crystal; space group; case; theory; median group velocity of heat-carrying phonons along the direction of lowest thermal conductivity [km/s]; median phonon lifetime (heat-carrying modes, minimum-κ direction) [ps]
BaGd2Te4; #62; at T = 300 K; r²SCAN+rVV10; 0.98; 16